Compound	Space group	System	Functional	Density of states within about 0.4 eV of the Fermi level [states/eV per atom]
Al2Sc6N	Fm-3m, No. 225	Pb-for-Al substitution, 1/8 substitution	hybrid DFT (HSE06)	0.698